First-principles data

- Rh2MgCa2 [P4/mbm, no. 127], (100) face, 13.9 Å film: GGA-PBEsol calculated band gap 0.0 eV
- Zn5Au2Ca [Immm, no. 71]: SevenNet-l3i5 (machine-learned potential) lowest optical phonon at the zone centre (negative if imaginary) 30.61 cm⁻¹
- Zn5HgTe6 [R3, no. 146]: LDA calculated widest gap near the Fermi level 0.776 eV, calculated gap between filled and empty levels 0.776 eV
- AgLa2P2O [C2/m, no. 12], (110) face, 12.1 Å film: HISS+SOC (remark: doubtful: it includes the strain energy of another functional's geometry) surface energy 1.1 J/m2
- NiHfSc, (001) film, about 8 Å thick (on the ordered crystal's own axes), with Ti for the outermost Sc: HSE (remark: doubtful) work function 3.4 eV
- CoFe2Ge [F-43m, no. 216], silicon on the germanium site, 1 in 8: GGA-PBEsol density of states within about 0.4 eV of the Fermi level 0.625 states/eV per atom, spin polarisation near the Fermi level 0.08 %, net spin moment of the cell 39.84 μB, largest spin moment on one atom 2.701 μB
- MgCaSrAsSb [Cmc21, no. 36], (100) face, 9.0 Å film: HLE16 electron affinity 2.9 eV
- In6PAs5 [R3, no. 146], oxygen on the arsenic site (site 2 of 3), 1 in 20: HISS (remark: doubtful) net spin moment of the cell 1 μB
- IrCoF6 [R-3, no. 148], iron on the cobalt site, 1 in 4: r²SCAN substitution energy -1.4 eV
- La3Y3PSb5 [P1]: PET-OMat-S (machine-learned potential) volume 31 Å³/atom
- Zn4Pd2Pt3 [P-3m1, no. 164], (10-10) face, 11.1 Å film: r²SCAN density of states within about 0.2 eV of the Fermi level 0.355 states/eV per atom
- LaPd7As2 [I4/mmm]: r²SCAN volume 18 Å³/atom
- Ru2O5 [C2/c, no. 15], fluorine on the oxygen site (site 2 of 3), 1 in 20: HSE density of states within about 0.4 eV of the Fermi level 0.407 states/eV per atom
- FeB-type titanium monosilicide [Pnma, no. 62], (110) face, 4.7 Å film: r²SCAN work function 4.4 eV
- Ti2Hf2N3 [C2/m, no. 12], (001) face, 5.1 Å film: r²SCAN mean distance to the nearest neighbour 2.077 Å, distance between the film's outermost nuclei 3.403 Å, shortest distance between two atoms 1.977 Å
- TiTlCs2Cl6 [Fm-3m, no. 225], ruthenium on the titanium site, 1 in 4: r²SCAN (remark: doubtful) net spin moment of the cell 2 μB
- AgYbO2 [R-3m, no. 166], neutral vacant ytterbium site, 28-atom cell, from the pure elements: r²SCAN (remark: doubtful) formation energy 10.8 eV
- Sn2ZnCa4 [R-3m, no. 166], neutral vacant calcium site (5-fold site), 28-atom cell: HSE calculated gap between filled and empty levels 0.000 eV
- Re2SSeTe2 [P-1], sheet, 1 layer: mBEEF calculated band gap 1.1 eV
- zinc silicate-V [Imma, no. 74]: r2SCAN+rVV10 formation energy -2.2 eV/atom [observed: Zn2SiO4 (R-3): formation enthalpy -1636.7 kJ/mol (298 K)]
- CaSrBa2 [R3m, no. 160], (11-20) face, 4.2 Å film: HSE (remark: doubtful: it includes the strain energy of another functional's geometry) surface energy 0.4 J/m2
- PdCoTi2 [P4/mmm, no. 123], (110) face, 9.9 Å film: GGA-PBEsol surface energy 2.0 J/m2
- Al4Ni2PtRu [P4/mmm, no. 123], copper on the platinum site, 1 in 4: r2SCAN+SOC (remark: doubtful: it includes the strain energy of another functional's geometry) substitution energy 1.7 eV
- ZrYAs [P4/nmm, no. 129], (100) face, 10.2 Å film: r²SCAN surface energy 1.5 J/m2
- MnHf6As2 [P31m, no. 157], neutral vacant hafnium site (14-fold site), 27-atom cell: PBEsol+DMFT largest lasting moment of a d shell in the paramagnet 0.522 μB, largest instantaneous moment of a d shell 2.071 μB
- Al3Ga3NAs5 [Pm, no. 6], neutral vacant arsenic site (site 4 of 5), 24-atom cell, from the pure elements: r²SCAN formation energy 3.2 eV
- In5GaSe3S3 [Cm], sheet, 1 layer: optPBE-vdW calculated band gap 1.6 eV
- Al5PtMg [P4/mmm, no. 123], zinc on the aluminum site (11-fold site), 1 in 20: GGA-PBEsol (remark: doubtful) substitution energy 0.2 eV
- Rh2Mn2ZrHfGe2 [P-4m2, no. 115]: HSE calculated band gap 0.9 eV
- niobium disulfide (NbS2) [P-6m2, no. 187], phosphorus on the sulfur site (site 3 of 4), 1 in 24: r2SCAN+D3(BJ) lattice constant a 3.341 Å, lattice constant c 23.64 Å, mean distance from the doped site to its 3 nearest neighbours 2.462 Å, change in volume per atom -1.277 %
- VRuCoSi3 [R3m], Pd substituting for Ru, 1 in 4: rMS-RPBEl (remark: doubtful: it includes the strain energy of another functional's geometry) substitution energy 0.0 eV
- Ti2CaO4 [Cmcm, no. 63], manganese on the titanium site, 1 in 12: r2SCAN+rVV10 substitution energy 1.8 eV